We ran DFT (r2SCAN) on Ag$_{2}$AsCd$_{2}$O$_{8}$P (space group #38) (remark: doubtful: it includes the strain energy of another functional's geometry) and found that its alloy formation enthalpy from the Cmcm parent compounds CdAgPO$_{4}$ and CdAgAsO$_{4}$ is 5.029 meV atom⁻¹.